HSE06 predicts that self-trapped holes (a peroxide at charge +2) in amorphous InGaZnO4 of low density (4.75 g/cm³) (on atoms within a few Å of an O site at the top of the valence band, originally bonded to Zn at 1.92 Å, Zn at 1.94 Å, In at 2.12 Å) (remark: a learned potential made the glass; not checked against measurements, and a related check on crystals missed; a single hole may be bound too weakly; one site in one model; includes a lasting rearrangement of the glass) has a charge-state transition level (2+/+) under the CBM of 1.52 eV and a charge-state transition level (2+/+) referenced to the VBM of 1.05 eV.